amorphous InGaZnO$_{4}$ (a-InGaZnO$_{4}$), O atom (bonded to 2 In, 1 Ga and 1 Zn; 3.81 Å from the defect) at interstitial H (charge -1; as H on metal; nearest metals Zn at 1.6 Å, Zn at 1.7 Å, In at 3.2 Å, In at 3.2 Å and Ga at 3.3 Å)
functional: LAK on r2SCAN geometries
remark: such values missed their lab check; a learned potential made the glass; usually not the lowest form at this charge
¹⁷O QCC (C_Q): 2.33 MHz

amorphous Ga-Zn oxide (Ga:Zn = 2:1), O atom (bonded to 3 Ga; 3.19 Å from the defect) at interstitial H (charge -1; as a hydroxyl; nearest metals Ga at 2.5 Å, Ga at 2.5 Å, Zn at 2.9 Å, Ga at 3.0 Å and Ga at 3.2 Å)
functional: LAK on r2SCAN geometries
remark: such values missed their lab check; a learned potential made the glass; metals trap two of the electrons, and in HSE06 such forms are almost never as stable as charge +1; includes a lasting rearrangement of the glass
¹⁷O QCC (C_Q): 4.94 MHz

amorphous phase of In-Ga-Zn-O with 4:1:1 cation stoichiometry, O atom (bonded to 3 In; to 2 In and 1 Ga without the defect; 3.55 Å from the defect) at interstitial H (charge +1; as a hydroxyl; nearest metals In at 2.7 Å, In at 2.7 Å, In at 2.8 Å, In at 3.0 Å and In at 3.1 Å)
functional: DFT (r2SCAN)
remark: such values missed their lab check; a learned potential made the glass; the structure isn't a minimum in HSE06; includes a lasting rearrangement of the glass
¹⁷O QCC (C_Q): 4.33 MHz
quadrupole asymmetry parameter η: 0.37

amorphous In-Ga mixed oxide with a molar In-to-Ga ratio of 3:1, O atom (bonded to 2 In and 1 Ga; 1.97 Å from the defect) at an O vacancy holding one H (charge -1; as H on metal; the missing O was bonded to 1 In and 2 Ga; nearest metals Ga at 1.8 Å, In at 2.0 Å, Ga at 2.7 Å, Ga at 3.0 Å and Ga at 3.5 Å)
functional: DFT (r2SCAN)
remark: such values missed their lab check; a learned potential made the glass; it may ionize in a larger cell; metals trap two of the electrons, and in HSE06 such forms are almost never as stable as charge +1
¹⁷O QCC (C_Q): 5.47 MHz
quadrupole asymmetry parameter η: 0.49

amorphous phase of In-Ga-Zn-O with 1:3:2 cation stoichiometry, O atom (bonded to 3 Zn; to 1 Ga and 3 Zn without the defect; 3.35 Å from the defect) at interstitial H (charge +1; as a hydroxyl; nearest metals Ga at 2.3 Å, Zn at 2.4 Å, Ga at 3.3 Å, Zn at 3.3 Å and Zn at 3.4 Å)
functional: HSE06 on r2SCAN geometries
remark: such values missed their lab check; a learned potential made the glass
¹⁷O QCC (C_Q): 4.79 MHz

amorphous In-Ga-Zn oxide (In:Ga:Zn = 3:1:2), O atom (bonded to 2 In and 2 Zn; to 3 In and 1 Zn without the defect; 2.13 Å from the defect) at an O vacancy holding one H (charge +1; as H on metal; the missing O was bonded to 2 In and 2 Zn; nearest metals Zn at 1.8 Å, In at 2.1 Å, In at 2.5 Å, Zn at 2.6 Å and In at 3.1 Å)
functional: LAK on r2SCAN geometries
remark: such values missed their lab check; a learned potential made the glass; the sign means little, as η is near 1
¹⁷O QCC (C_Q): -2.33 MHz

amorphous phase of In-Ga-Zn-O with 2:1:2 cation stoichiometry, O atom (bonded to 2 In and 1 Zn; 3.86 Å from the defect) at interstitial H (charge -1; as a hydroxyl; nearest metals Zn at 2.3 Å, Ga at 2.5 Å, Ga at 2.5 Å, Zn at 2.6 Å and Zn at 2.8 Å)
functional: LAK on r2SCAN geometries
remark: such values missed their lab check; a learned potential made the glass; metals trap two of the electrons, and in HSE06 such forms are almost never as stable as charge +1
¹⁷O QCC (C_Q): 4.46 MHz

amorphous In-Ga mixed oxide with a molar In-to-Ga ratio of 1:5, O atom (bonded to 1 In and 2 Ga at 1.79 to 2.15 Å), defect-free, quenched sample 1
functional: r2SCAN with semicore states
remark: such values missed their lab check; a learned potential made the glass
¹⁷O QCC (C_Q): 5.45 MHz